DFT results

With PBEsol, we obtain for AgNa4Cl5 (space group Immm) (-4.5% biaxial strain in the (001) plane) a longest Cl–neighbour distance in the first coordination sphere of 2.800 angstrom and a strain perpendicular to the (001) plane of 4.527 %. With PBE+D3(BJ), we obtain for TiHfCl₈ (space group P2) (+1.5% uniaxial strain parallel to [001]) a longest Cl–neighbour distance in the first coordination sphere of 2.643 angstrom and a mean strain normal to the load axis of -0.409 %. Calculations on MnCl₂ (space group C2/m) (+2% uniaxial strain parallel to [100]) with rev-vdW-DF2 yield a longest Cl–neighbour distance in the first coordination sphere of 2.554 angstrom and a mean strain normal to the load axis of -0.559 %. With rVV10, we obtain for α-MoCl₃ (-3.6% (001) biaxial strain) a longest Cl–neighbour distance in the first coordination sphere of 2.512 angstrom and a strain perpendicular to the (001) plane of 2.338 %. Calculations on H4FeO2Cl2 (space group C2/m) (+0.5% biaxial strain in the (010) plane) with PBEsol yield a longest Cl–neighbour distance in the first coordination sphere of 2.134 angstrom and a strain perpendicular to the (010) plane of -0.455 %. With r2SCAN+D3(BJ), we obtain for VOCl (space group Pmmn) (-2.4% biaxial strain in the (001) plane) a longest Cl–neighbour distance in the first coordination sphere of 2.356 angstrom and a strain perpendicular to the (001) plane of 2.502 %. With rev-vdW-DF2, we obtain for FeCl2 (space group C2/m) (+1.5% biaxial strain in the (001) plane) (remark: not the ground state) a longest Cl–neighbour distance in the first coordination sphere of 2.476 angstrom and a strain perpendicular to the (001) plane of -1.012 %. With PBEsol, we obtain for Pb₂Cs₂Cl₃Br₃ (space group Pmmm) (+1.6% uniaxial strain parallel to [010]) a longest Cl–neighbour distance in the first coordination sphere of 2.790 angstrom and a mean strain normal to the load axis of -0.170 %. Calculations on FeNiCl4 (space group C2/m) (+0.8% uniaxial strain along [010]) with rev-vdW-DF2 yield a longest Cl–neighbour distance in the first coordination sphere of 2.451 angstrom and a mean strain normal to the load axis of -0.214 %. Calculations on CuCsCl₃ (space group C222₁) (+0.5% (001) biaxial strain) with PBEsol yield a longest Cl–neighbour distance in the first coordination sphere of 2.345 angstrom and a strain perpendicular to the (001) plane of -0.291 %. Calculations on As₄P₃Cl₃ (space group Pc) (+2.25% (001) biaxial strain) with PBE+D3(BJ) yield a longest Cl–neighbour distance in the first coordination sphere of 2.322 angstrom. Calculations on Li₄Cl₃Br (space group Cmmm) with PBE yield a longest Cl–neighbour distance in the first coordination sphere of 2.622 angstrom. Calculations on Na₂K₃Cl₅ (space group Immm) (-0.5% uniaxial strain parallel to [010]) with PBEsol yield a longest Cl–neighbour distance in the first coordination sphere of 3.124 angstrom and a mean strain normal to the load axis of 0.065 %. Calculations on CuBiSeCl2 (space group Cmcm) with r2SCAN+D3(BJ) yield a longest Cl–neighbour distance in the first coordination sphere of 2.841 angstrom. Calculations on ZrHfCl₈ (space group P1̄) (-1.2% (100) biaxial strain) with PBE+D3(BJ) yield a longest Cl–neighbour distance in the first coordination sphere of 2.675 angstrom and a strain perpendicular to the (100) plane of 1.381 %. With PBE, we obtain for AuTe₂Cl (space group Cmcm) a longest Cl–neighbour distance in the first coordination sphere of 3.661 angstrom. With r2SCAN+D3(BJ), we obtain for ZrPtAs2Cl2 (space group P2/m) (at 4.5 GPa) a longest Cl–neighbour distance in the first coordination sphere of 2.528 angstrom and a dilatation ΔV/V of -7.819 %. With r2SCAN+D3(BJ), we obtain for BeBrCl (space group Ima2) a longest Cl–neighbour distance in the first coordination sphere of 2.025 angstrom. Calculations on AlCl₃ (space group C2/m) (+2% (001) biaxial strain) with PBE+D3(BJ) yield a longest Cl–neighbour distance in the first coordination sphere of 2.345 angstrom and a strain perpendicular to the (001) plane of -0.531 %. Calculations on ZnMg₂Cl₆ (space group C2/m) (-1% (001) biaxial strain) with PBE+D3(BJ) yield a longest Cl–neighbour distance in the first coordination sphere of 2.487 angstrom and a strain perpendicular to the (001) plane of 0.630 %. With rev-vdW-DF2, we obtain for W₂NCl₈ (space group P1̄) a longest Cl–neighbour distance in the first coordination sphere of 2.644 angstrom. Calculations on TiHfBr₅Cl₃ (space group P1) (+3% (001) biaxial strain) with PBE+D3(BJ) yield a longest Cl–neighbour distance in the first coordination sphere of 2.589 angstrom and a strain perpendicular to the (001) plane of -2.008 %. With PBE, we obtain for Ag₅PS₄Cl₂ (space group Amm2) (-0.8% (010) biaxial strain) a longest Cl–neighbour distance in the first coordination sphere of 2.661 angstrom and a strain perpendicular to the (010) plane of 0.723 %. Calculations on Cu₂Rb₂Cl₃Br₃ (space group Cm) (+1% uniaxial strain parallel to [100]) with PBEsol yield a longest Cl–neighbour distance in the first coordination sphere of 2.493 angstrom.